Formula	Symmetry	Case	Method	Remark	Result
Zr6PdSe2	P-62m	(10-10) slab, 19.3 Å thick	r2SCAN	-	mean density of states in a window of roughly ±0.2 eV centred on E_F 0.807 states/eV per atom
Fe2Pt	-	(001) film, about 11 Å thick, with Cu for the outermost Fe	r2SCAN	doubtful	mean density of states in a window of roughly ±0.2 eV centred on E_F 0.486 states/eV per atom; spin polarization around the Fermi energy -38.09 %
Sc4Ag2ZnGa	R-3m	(11-20) slab, 9.5 Å thick	r2SCAN	-	mean density of states in a window of roughly ±0.2 eV centred on E_F 0.870 states/eV per atom
SrPd2InSn	P4/nmm	(100) surface, 7.0 Å film	vdW-DF-C09	-	mean density of states in a window of roughly ±0.2 eV centred on E_F 0.550 states/eV per atom
PdNiCu2	R-3m	(11-20) surface, 5.2 Å film	r2SCAN	-	mean density of states in a window of roughly ±0.2 eV centred on E_F 0.662 states/eV per atom; spin polarization around the Fermi energy -54.72 %; largest single-site spin moment (m_max) 0.740 μ_B
tetragonal yttrium dicarbide	-	(001) slab, 12.3 Å thick	MS0	-	mean density of states in a window of roughly ±0.2 eV centred on E_F 0.278 states/eV per atom
Nb4V2Mo3	P-3m1	(10-10) slab, 7.8 Å thick	PBEsol	-	mean density of states in a window of roughly ±0.2 eV centred on E_F 1.120 states/eV per atom
Pt8Ge	I4/mmm	(100) surface, 4.1 Å film	r2SCAN	-	mean density of states in a window of roughly ±0.2 eV centred on E_F 1.916 states/eV per atom
MgZrNi2	-	(110) film, about 9 Å thick, with In for the outermost Mg	TASK	-	mean density of states in a window of roughly ±0.2 eV centred on E_F 0.546 states/eV per atom
Sn3AsTe2	C2/m	(001) slab, 19.7 Å thick	r2SCAN+rVV10	-	mean density of states in a window of roughly ±0.2 eV centred on E_F 0.391 states/eV per atom
CaZn2AlSi	-	(100) film, ~12 Å thick ({100} of the parent tetragonal lattice), outermost Ca replaced by Sr	r2SCAN	-	mean density of states in a window of roughly ±0.2 eV centred on E_F 0.324 states/eV per atom
CrAs2	C2/m	(100) surface, 15.3 Å film	r2SCAN	-	mean density of states in a window of roughly ±0.2 eV centred on E_F 0.497 states/eV per atom; spin polarization around the Fermi energy 10.23 %; largest single-site spin moment (m_max) 2.609 μ_B
YZnSn2	P4/nmm	(100) slab, 8.6 Å thick	r2SCAN+SOC	-	mean density of states in a window of roughly ±0.2 eV centred on E_F 0.397 states/eV per atom
ThCuAsO	P4/nmm	-	r2SCAN	-	mean density of states in a window of roughly ±0.2 eV centred on E_F 0.033 states/eV per atom
PtSn4	P4/nbm	(100) surface, 9.7 Å film	PBEsol	-	mean density of states in a window of roughly ±0.2 eV centred on E_F 0.454 states/eV per atom
NbMoSe2Te2	Cm	sheet, 1 layer	OFR2	-	mean density of states in a window of roughly ±0.2 eV centred on E_F 0.703 states/eV per atom
Sc3Ir2Co	P-3m1	(10-10) slab, 11.6 Å thick	r2SCAN	-	mean density of states in a window of roughly ±0.2 eV centred on E_F 0.407 states/eV per atom; spin polarization around the Fermi energy -1.65 %; largest single-site spin moment (m_max) 1.742 μ_B
GdPd2Si	Pnma	(001) surface, 8.3 Å film	r2SCAN	-	mean density of states in a window of roughly ±0.2 eV centred on E_F 0.420 states/eV per atom; spin polarization around the Fermi energy 19.95 %; largest single-site spin moment (m_max) 7.173 μ_B
FePtNi	C2	-	HSE03	-	mean density of states in a window of roughly ±0.2 eV centred on E_F 0.322 states/eV per atom; spin polarization around the Fermi energy -25.32 %; largest single-site spin moment (m_max) 3.505 μ_B
CaMgYZn	P4mm	-	PBEsol	-	mean density of states in a window of roughly ±0.2 eV centred on E_F 0.883 states/eV per atom; ⟨v_F⟩ 2.789 10⁵ m/s; G_VRH 21.51 GPa; aggregate Young's modulus Y (VRH) 54.56 GPa; elastic stiffness coefficient c11 63.14 GPa; elastic stiffness coefficient c12 26.81 GPa
YRh2Ga2	P4/nmm	(100) slab, 4.2 Å thick	BEEF-vdW	doubtful	mean density of states in a window of roughly ±0.2 eV centred on E_F 0.602 states/eV per atom
PtSeTe	P-3m1	-	rev-vdW-DF2	-	mean density of states in a window of roughly ±0.2 eV centred on E_F 0.361 states/eV per atom
ε-Ti2N	P42/mnm	(101) surface, 5.1 Å film	N12	-	mean density of states in a window of roughly ±0.2 eV centred on E_F 1.107 states/eV per atom
NbW2Mo	Immm	(010) slab, 9.0 Å thick	HISS	-	mean density of states in a window of roughly ±0.2 eV centred on E_F 0.518 states/eV per atom